- K4Zn3PdF12 (space group #229): DFT-r2SCAN calculated bandgap energy 2.13 eV
- K4SnO3 (space group #61): DFT-r2SCAN calculated bandgap energy 2.57 eV
- Ag2HgSiO4 (space group #42): DFT-HSE06 calculated bandgap energy 1.15 eV
- ErTmF6 (space group #225): DFT-HSE06 (remark: 4f levels left out) calculated bandgap energy 9.28 eV
- LaAuIn6 (space group #123): DFT-r2SCAN calculated bandgap energy 0.00 eV
- Fr2SiF6 (space group Fm-3m): DFT-HSE06 calculated bandgap energy 8.70 eV
- RaScF5 (space group #63): DFT-HSE06 calculated bandgap energy 7.68 eV
- Ba4SiBr4 (space group #12): DFT-HSE06 calculated bandgap energy 1.01 eV
- Sc3Zr2In (space group Pmc21): DFT-r2SCAN calculated bandgap energy 0.00 eV
- In4SbAs3 (space group #215): DFT-HSE06 calculated bandgap energy 0.21 eV
- BaGa2As (space group #8): DFT-HSE06 calculated bandgap energy 0.00 eV
- Y4N2Te2S (space group #12): DFT-HSE06 calculated bandgap energy 1.58 eV
- CsLaTeBr2 (space group Cmcm): r2SCAN+rVV10 calculated bandgap energy 1.46 eV
- BaCoGa2 (space group #63): DFT-r2SCAN calculated bandgap energy 0.00 eV
- EuNiAmSbO6 (space group #216): r2SCAN+U calculated bandgap energy 0.00 eV
- Sc(NH3)Cl3 (space group #2): DFT-HSE06 calculated bandgap energy 5.29 eV
- Fr2YbF6 (space group #189): DFT-HSE06 calculated bandgap energy 0.48 eV
- TaTe2Cl6 (space group #2): DFT-HSE06 calculated bandgap energy 1.27 eV
- magnesium metasilicate (MgSiO3) (space group #33): DFT-HSE06 calculated bandgap energy 6.76 eV [measured: MgSiO3 (enstatite, Pbca): band gap 8.8 eV (300 K, normal-incidence specular reflectance)]
- CsTlCdBr4 (space group #11): DFT-HSE06 calculated bandgap energy 4.40 eV
- K2LaBiTe4 (space group #10): DFT-HSE06 calculated bandgap energy 2.11 eV
- Tl3CdMn2F9 (space group #164): DFT-HSE06 calculated bandgap energy 3.93 eV
- Ni2AsTe2 (space group #194): DFT-HSE06 calculated bandgap energy 0.00 eV
- cesium strontium iodide (CsSrI3) (space group #63): DFT-HSE06 calculated bandgap energy 4.77 eV
- BaAu2GeTe4 (space group I222): DFT-HSE06 calculated bandgap energy 0.06 eV
- Sr3RhSb2 (space group #62): r2SCAN+rVV10 calculated bandgap energy 0.00 eV
- Cs2BaCu3F12 (space group #12): DFT-HSE06 calculated bandgap energy 0.00 eV
- Li4Y3ScS8 (space group #166): DFT-HSE06 calculated bandgap energy 2.74 eV
- BaSm2NiO5 (space group Immm): r2SCAN+U (remark: 4f levels left out) calculated bandgap energy 2.65 eV
- Ag2RhF8 (space group #12): DFT-HSE06 calculated bandgap energy 1.75 eV
- Ag2CO2Br2 (space group #12): DFT-HSE06 calculated bandgap energy 3.01 eV
- Zn3Mn2Ta4O16 (space group P1): DFT-HSE06 calculated bandgap energy 3.15 eV